{"formula": "K2CuRhCl6", "sg": "C2/m, No. 12", "case": "ion: Cu, by: vacancy", "xc": "the learned potential PET-MAD (on structures that it relaxed and DFT didn't)", "Em for Cu vacancy migration (ML potential) [eV]": 1.78}
{"formula": "CsCu5Se3", "sg": "Pmma, No. 51", "case": "ion: Cu, by: vacancy", "xc": "the learned potential PET-MAD (on structures that it relaxed and DFT didn't)", "Em for Cu vacancy migration (ML potential) [eV]": 0.40}